DFT-PBEsol predicts that a two-dimensional crystal of GaSe (gallium selenide) (-0.8% uniaxial strain along a shortest lattice vector) has an IP of 5.89 eV. HSE06@PBE predicts that a two-dimensional crystal of GeSe (germanium selenide) (+2.4% uniaxial strain along a shortest lattice vector) has an IP of 4.58 eV. DFT (LDA) gives a two-dimensional crystal of GaTe (gallium telluride) an IP of 5.18 eV. HSE06@PBE predicts that a two-dimensional crystal of BiPS$_{3}$ has an IP of 6.01 eV. HSE06@PBE gives a sheet of WS2 an IP of 5.88 eV. DFT-PBEsol predicts that a two-dimensional crystal of ZrPI (+2% biaxial strain in its plane) (remark: doubtful) has an IP of 6.54 eV. SCAN gives a two-dimensional crystal of TiSn$_{2}$S$_{3}$Se$_{3}$ (+1% uniaxial strain along a shortest lattice vector) (remark: doubtful) an IP of 6.41 eV. HSE06@PBE gives a two-dimensional crystal of In$_{2}$SeS (remark: doubtful) an IP of 6.51 eV.